DFT results

compound, symmetry, method, result
La₂Mg₁₆Ag, "R3m, No. 160", DFT-r2SCAN, 5d-projected electron count per La site in the occupied bands 3.0; EF-referenced center of mass of the occupied La 5d partial DOS -1.16 eV; 4f-projected electron count per La site in the occupied bands 0.1; EF-referenced center of mass of the occupied La 4f partial DOS -0.82 eV; 4d-projected electron count per Ag site in the occupied bands 9.9; EF-referenced center of mass of the occupied Ag 4d partial DOS -4.79 eV
cubic LaOF, "F-43m, No. 216", DFT-r2SCAN, 2p-projected electron count per F site in the occupied bands 5.4; normalized first moment of the occupied F 2p projected density of states about the VBM -4.10 eV
Hf₄CuZn₃, "P4/mmm, No. 123", DFT-r2SCAN, 5d-projected electron count per Hf site in the occupied bands 3.5; EF-referenced center of mass of the occupied Hf 5d partial DOS -2.04 eV; 3d-projected electron count per Cu site in the occupied bands 9.6; EF-referenced center of mass of the occupied Cu 3d partial DOS -3.44 eV; 3d-projected electron count per Zn site in the occupied bands 9.9; EF-referenced center of mass of the occupied Zn 3d partial DOS -7.44 eV
NdAl3(BO3)4, R32, DFT-r2SCAN, 2p-projected electron count per O site in the occupied bands 5.0; normalized first moment of the occupied O 2p projected density of states about the VBM -3.04 eV
Ti₂IrN, "R-3m, No. 166", DFT-r2SCAN, 3d-projected electron count per Ti site in the occupied bands 2.7; EF-referenced center of mass of the occupied Ti 3d partial DOS -2.99 eV; 5d-projected electron count per Ir site in the occupied bands 7.9; EF-referenced center of mass of the occupied Ir 5d partial DOS -3.33 eV; 2p-projected electron count per N site in the occupied bands 4.1; EF-referenced center of mass of the occupied N 2p partial DOS -5.67 eV
BaO, "P6₃/mmc, No. 194", DFT-r2SCAN, 5p-projected electron count per Ba site in the occupied bands 5.9; normalized first moment of the occupied Ba 5p projected density of states about the VBM -10.95 eV; 2p-projected electron count per O site in the occupied bands 5.5; normalized first moment of the occupied O 2p projected density of states about the VBM -0.80 eV
La8Ge3Se4S, R-3m, r²SCAN+rVV10, 5d-projected electron count per La site in the occupied bands 2.0; 4f-projected electron count per La site in the occupied bands 0.2; EF-referenced center of mass of the occupied La 4f partial DOS -2.02 eV; 4s-projected electron count per Ge site in the occupied bands 1.3; EF-referenced center of mass of the occupied Ge 4s partial DOS -7.59 eV; 4p-projected electron count per Ge site in the occupied bands 3.0
In(TeO₃)F, "P2₁/c, No. 14", r²SCAN+rVV10, 5p-projected electron count per Te site in the occupied bands 1.8; normalized first moment of the occupied Te 5p projected density of states about the VBM -4.08 eV; 2p-projected electron count per O site in the occupied bands 4.9; normalized first moment of the occupied O 2p projected density of states about the VBM -2.54 eV; 2p-projected electron count per F site in the occupied bands 5.6; normalized first moment of the occupied F 2p projected density of states about the VBM -3.43 eV
KBe₂PH₂, "Cmcm, No. 63", DFT-r2SCAN, 3p-projected electron count per K site in the occupied bands 6.0; normalized first moment of the occupied K 3p projected density of states about the VBM -13.84 eV; 3p-projected electron count per P site in the occupied bands 4.0; normalized first moment of the occupied P 3p projected density of states about the VBM -1.50 eV; 1s-projected electron count per H site in the occupied bands 1.0; normalized first moment of the occupied H 1s projected density of states about the VBM -4.69 eV
MoPt₆In, "P4/mmm, No. 123", DFT-r2SCAN, 5p-projected electron count per In site in the occupied bands 2.1; EF-referenced center of mass of the occupied In 5p partial DOS -4.97 eV
Rb₃Cd₂Cl₂F₅, "I4/mmm, No. 139", DFT-r2SCAN, 4p-projected electron count per Rb site in the occupied bands 6.0; normalized first moment of the occupied Rb 4p projected density of states about the VBM -8.03 eV; 4d-projected electron count per Cd site in the occupied bands 10; normalized first moment of the occupied Cd 4d projected density of states about the VBM -5.54 eV; 3p-projected electron count per Cl site in the occupied bands 5.7; normalized first moment of the occupied Cl 3p projected density of states about the VBM -0.63 eV
Ti₄Ni₁₅Sb, "P4/mmm, No. 123", DFT-r2SCAN, 5p-projected electron count per Sb site in the occupied bands 3.6; EF-referenced center of mass of the occupied Sb 5p partial DOS -5.53 eV
Sc6As3PS2, C2/m, DFT-r2SCAN, 3p-projected electron count per P site in the occupied bands 4.1; EF-referenced center of mass of the occupied P 3p partial DOS -3.40 eV; 3p-projected electron count per S site in the occupied bands 4.8; EF-referenced center of mass of the occupied S 3p partial DOS -5.21 eV
Rh₄In₃Sn, "I4/mmm, No. 139", DFT-r2SCAN, 5s-projected electron count per Sn site in the occupied bands 1.2; EF-referenced center of mass of the occupied Sn 5s partial DOS -8.94 eV; 5p-projected electron count per Sn site in the occupied bands 2.5; EF-referenced center of mass of the occupied Sn 5p partial DOS -4.66 eV
Cr₂CoIr, "I4/mmm, No. 139", DFT-r2SCAN, 3d-projected electron count per Cr site in the occupied bands 5.0; EF-referenced center of mass of the occupied Cr 3d partial DOS -2.02 eV; 3d-projected electron count per Co site in the occupied bands 7.7; EF-referenced center of mass of the occupied Co 3d partial DOS -2.42 eV; 5d-projected electron count per Ir site in the occupied bands 8.0; EF-referenced center of mass of the occupied Ir 5d partial DOS -3.36 eV
ZrPd₁₂Cu₆, "R-3, No. 148", DFT-r2SCAN, 4d-projected electron count per Zr site in the occupied bands 2.7; EF-referenced center of mass of the occupied Zr 4d partial DOS -3.27 eV; 4d-projected electron count per Pd site in the occupied bands 9.4; EF-referenced center of mass of the occupied Pd 4d partial DOS -2.68 eV; 3d-projected electron count per Cu site in the occupied bands 9.8; EF-referenced center of mass of the occupied Cu 3d partial DOS -2.15 eV
C12H10N2O4S, P-1, r²SCAN+rVV10, 2p-projected electron count per C site in the occupied bands 2.8; normalized first moment of the occupied C 2p projected density of states about the VBM -4.69 eV; 1s-projected electron count per H site in the occupied bands 0.7; normalized first moment of the occupied H 1s projected density of states about the VBM -5.87 eV; 2p-projected electron count per O site in the occupied bands 4.6; normalized first moment of the occupied O 2p projected density of states about the VBM -3.65 eV
C₅H₉DyN₂O₈, "C222₁, No. 20", r²SCAN+rVV10, 2p-projected electron count per N site in the occupied bands 4.1; normalized first moment of the occupied N 2p projected density of states about the VBM -5.20 eV; 1s-projected electron count per H site in the occupied bands 0.7; normalized first moment of the occupied H 1s projected density of states about the VBM -5.91 eV; 5d-projected electron count per Dy site in the occupied bands 1.2; normalized first moment of the occupied Dy 5d projected density of states about the VBM -3.91 eV
LaSi₃N₅, "P2₁2₁2₁, No. 19", DFT-r2SCAN, 5d-projected electron count per La site in the occupied bands 1.2; normalized first moment of the occupied La 5d projected density of states about the VBM -2.33 eV; 4f-projected electron count per La site in the occupied bands 0.2; normalized first moment of the occupied La 4f projected density of states about the VBM -1.58 eV; 3p-projected electron count per Si site in the occupied bands 1.1; normalized first moment of the occupied Si 3p projected density of states about the VBM -4.88 eV
La₃GaTe₂, "Fddd, No. 70", r²SCAN+rVV10, 5d-projected electron count per La site in the occupied bands 2.1; EF-referenced center of mass of the occupied La 5d partial DOS -2.08 eV; 4f-projected electron count per La site in the occupied bands 0.1; EF-referenced center of mass of the occupied La 4f partial DOS -1.67 eV; 4s-projected electron count per Ga site in the occupied bands 1.2; EF-referenced center of mass of the occupied Ga 4s partial DOS -5.30 eV
BaLa₂TiO₅, "Immm, No. 71", r²SCAN+U, 5p-projected electron count per Ba site in the occupied bands 5.9; EF-referenced center of mass of the occupied Ba 5p partial DOS -14.38 eV; 5d-projected electron count per La site in the occupied bands 1.4; EF-referenced center of mass of the occupied La 5d partial DOS -4.83 eV; 4f-projected electron count per La site in the occupied bands 0.2; EF-referenced center of mass of the occupied La 4f partial DOS -3.99 eV
Y₂NiGa, "P2₁/m, No. 11", DFT-r2SCAN, 4d-projected electron count per Y site in the occupied bands 2.0; EF-referenced center of mass of the occupied Y 4d partial DOS -1.70 eV; 3d-projected electron count per Ni site in the occupied bands 8.8; EF-referenced center of mass of the occupied Ni 3d partial DOS -1.76 eV; 4s-projected electron count per Ga site in the occupied bands 1.2; EF-referenced center of mass of the occupied Ga 4s partial DOS -6.37 eV
BaAuAl2Sn, I4mm, DFT-r2SCAN, 5s-projected electron count per Sn site in the occupied bands 1.4; EF-referenced center of mass of the occupied Sn 5s partial DOS -7.39 eV; 5p-projected electron count per Sn site in the occupied bands 3.2; EF-referenced center of mass of the occupied Sn 5p partial DOS -2.63 eV
Sc3Pd2Ga, P4/mmm, DFT-r2SCAN, 3d-projected electron count per Sc site in the occupied bands 1.8; EF-referenced center of mass of the occupied Sc 3d partial DOS -2.25 eV; 4d-projected electron count per Pd site in the occupied bands 9.3; EF-referenced center of mass of the occupied Pd 4d partial DOS -3.67 eV; 4s-projected electron count per Ga site in the occupied bands 1.3; EF-referenced center of mass of the occupied Ga 4s partial DOS -6.55 eV